{"compound": "Sr2MgGa3Al4", "space_group": "C222", "system": "point defect Ba_{Sr}, 1 out of 6", "method": "BEEF-vdW", "N(E) within ~0.4 eV of EF [states/eV per atom]": 0.284}
{"compound": "Na6CrFeSi2C2O14", "space_group": "Pm", "method": "HISS", "remark": "not the ground state; doubtful", "hole conductivity effective mass (directional harmonic mean) [m_e]": 1.685}
{"compound": "Zr15TaHg16", "space_group": "I4/mmm", "method": "rMS-RPBEl", "N(E) within ~0.4 eV of EF [states/eV per atom]": 0.892}
{"compound": "TaCu2Al", "space_group": "P4/mmm", "system": "neutral Al vacancy, 32-atom cell", "method": "SOGGA11", "N(E) within ~0.4 eV of EF [states/eV per atom]": 0.555}